crystal; space group; case; functional; remark; RPBE energy of H₂O fragments coadsorbed on neighboring sites [eV]
Ni5Zn4Ge2; Immm; (116) surface; RPBE; on (116), O next to Ni and Zn, H to Ge and Ni; 0.34
Zr₁₄N₁₅; P-3m1; (0001) facet; RPBE; on (0001), O next to Zr, H to N; -1.07
Li₂CuP; P6₃/mmc; (0001) facet; RPBE; on (0001), O next to Li, H to P; -0.38
Ta₄Co₃Au₂; I4/mmm; (001) facet; RPBE; on (001), next to Au; 1.17